crystal & symmetry & theory & remark & formation energy [eV per atom] \\
\hline
Nb10CoIr & C2/m & optB88-vdW & doubtful: it includes the strain energy of another functional's geometry & -0.14 \\
Cs2YSbTe4 & P2/m & PET-OMat-S (machine-learned potential) & - & -0.97 \\
Sn3CdSSe3 & R3m & vdW-DF2 & doubtful: the cell's symmetry or starting geometry may have kept it from a lower structure & -0.51 \\
HfPtSSe3 & P3m1 & r2SCAN+D3(BJ) & - & -1.08 \\
BeHgS2 & Pmn21 & DFT (LDA) & - & -0.68 \\
K2HgBr3Cl & Cm & DFT (LDA) & doubtful: it includes the strain energy of another functional's geometry & -1.44 \\
chalcopyrite CuGaS2 & - & DFT (LDA) & - & -0.70 \\
Ta5ZrCN2 & P3m1 & SCAN & - & -0.88 \\